[SevenNet-l3i5 (machine-learned potential)] MgAgZnSi (F-43m): lowest zone-centre optic mode frequency (negative when imaginary) = 91.04 cm⁻¹
[PET-MAD-S 1.6+D3(BJ) (machine-learned potential)] GeSiN2 (R3m): lowest zone-centre optic mode frequency (negative when imaginary) = 149.5 cm⁻¹
[PBEsol] WSeTe, two-dimensional structure: lowest zone-centre optic mode frequency (negative when imaginary) = 138.5 cm⁻¹
[MACE-MPA-0 (machine-learned potential)] Ni3ISn2N (R3m): lowest zone-centre optic mode frequency (negative when imaginary) = 29.32 cm⁻¹